Simulation summary

clean monoclinic HfO2(001) surface, surface Hf atom (bonded to 4 O, and to N of the adsorbate; 0.8 Å below the adsorbate-free surface's top heavy atom) beside intact adsorbed pyridine, coverage = 0.95/nm2
functional: PBEsol ΔSCF on r²SCAN+rVV10 geometries
remark: its lab check passed, but had no case like this; the surface is metastable, as it has a lower form; its calibration, in a metal, may not carry over; a bond of the surface opens; less sure for a transition metal in a compound
hafnium 4f7/2 ionisation energy referred to the adsorbate-free surface's vacuum level after calibration against a single measured line: 21.86 eV

α-cristobalite SiO2 (101) with silanol number α_OH = 4.9 nm⁻² (single silanols), Hf atom (in C10H18HfNO; bonded to O, N and 5 C, and to O of the surface) of the adsorbed product of the step O-Hf(C5H5)(NMe2)2* + iPrOH → O-Hf(C5H5)(NMe2)(OiPr)* + HNMe2 (earlier: HfCp(NMe2)3 binds at O-H and loses NMe2 as HNMe2), coverage = 0.61/nm2
functional: HSE06 ΔSCF on r²SCAN+rVV10 geometries
remark: its lab check passed, but had no case like this; its calibration, in a metal, may not carry over; the product may have lower forms; less sure for a transition metal in a compound
hafnium 4f7/2 ionisation energy referred to the adsorbate-free surface's vacuum level after calibration against a single measured line: 21.44 eV

bare W(110), Hf atom (bonded to 4 Cl, and to 4 W of the surface) of intact adsorbed HfCl4, coverage 0.88 per nm²
functional: PBEsol ΔSCF on r²SCAN+rVV10 geometries
remark: its lab check passed, but had no case like this; its calibration, in a metal, may not carry over; less sure for a transition metal in a compound
binding energy of the Hf 4f7/2 photoemission line (zero at the Fermi level, calibrated using one measured line): 15.03 eV